{"compound": "gaseous NbS2", "system": "name: niobium disulfide", "method": "binary-encounter-Bethe (BEB) theory on Hartree-Fock orbitals with an ωB97M-V threshold", "remark": "not checked against measurements; Hartree-Fock's electronic state may differ from DFT's", "total electron ionization (EI) cross-section maximum [Å²]": 13.3, "electron ionization (EI) cross-section peak energy [eV]": 58}
{"compound": "amorphous InGaZnO4 with 6.9 OH/nm²", "system": "reaction MoO2Cl2 → MoO2Cl* + Cl* at a full inhibitor layer of (dimethylamino)trimethylsilane (bound by SiMe3(NMe2) + H* → SiC3H9* + C2H7N; 3.4 per nm²), less one molecule per cell,, 1.16 nm² cell, gas at 10 Pa", "method": "transition-state theory on rev-vdW-DF2//r2SCAN+rVV10", "remark": "not checked against measurements; one patch of a glass that a learned potential made; the product can fall back, so it assumes a further step that takes 1 s; the slab has a lower form; with estimated vibrations", "lg(r_net / s⁻¹) per site, competing pathways excluded, T = 250 °C": 0.0, "lg(r_net / s⁻¹) per site, competing pathways excluded, T = 400 °C": -2.9, "lg(r_net / s⁻¹) per site, competing pathways excluded, T = 550 °C": -4.7}
{"compound": "gas-phase electron-impact dissociative ionization Si2H5(NiPr2) + e⁻ → SiH3⁺ + SiH2(NiPr2) + 2e⁻", "system": "parent molecule: (diisopropylamino)disilane", "method": "r2SCAN-D4//ωB97X-D3(BJ)", "remark": "not checked against measurements", "thermodynamic threshold energy at 0 K [eV]": 11.22}
{"compound": "Cl solute at the (11-22)[1-100] STGB in hcp Ru", "system": "substituting for Ru, 4.23 solute atoms per nm²", "method": "PBEsol + Landauer transport", "remark": "the same calculation in r2SCAN missed its lab check on pure metals' clean boundaries; may not be converged", "ΔγGB (specific resistance change from the clean GB) [fΩ m²]": 0.272, "area-specific resistance [fΩ m²]": 0.666, "average reflection probability R [%]": 52.6, "specific Landauer conductance (per unit area) [×10¹⁵ S/m²]": 0.7902}
{"compound": "splitting of BH(OH)⁺ in vacuum into neutral BH and the OH cation", "method": "ωB97M-V//ωB97X-D3(BJ)", "remark": "not checked against measurements", "E_diss at 0 K [eV]": 11.68}
{"compound": "titanium nitride", "space_group": "Fm-3m", "method": "RPBE on rescaled r2SCAN geometries", "remark": "not checked against measurements", "area-normalized bulk ballistic conductance G_bal/A along [011] at 300 K [×10¹⁵ S/m²]": 1.23}
{"compound": "elementary step SiCl2CH3* → CH3* + SiCl2* on Ni-terminated δ-phase Ni2Si(100) (b < a < c setting)", "method": "harmonic transition-state theory on r2SCAN+rVV10//rev-vdW-DF2", "remark": "the same calculation in rev-vdW-DF2 missed its lab check on barriers", "log10 k_fwd (s⁻¹) at 200 °C": 3.5, "log10 k_fwd (s⁻¹) at 300 °C": 5.1, "log10 k_fwd (s⁻¹) at 400 °C": 6.2, "lg(k_rev/s⁻¹) at 300 °C, site-normalised, unit coverages": 9.7}
{"compound": "free-standing (011) slab of monoclinic (P21/c) HfO2 with 8 cation layers", "system": "with 3 HCl taken up on each face per 37 Å² cell", "method": "r2SCAN+rVV10", "remark": "not checked against measurements", "average bond length of surface Cl bonded to 1 cation [Å]": 2.40, "mean Bader charge on surface chlorine atoms coordinated to 1 cation [e]": -0.64, "average Bader charge of surface ClH not bonded to any cation [e]": -0.02, "⟨M–O⟩ bond length of 3-coordinated surface O atoms [Å]": 2.08, "avg. Bader charge of surface O (CN = 3) [e]": -1.30, "average M–OH bond length for surface OH coordinated to 2 cations [Å]": 2.09}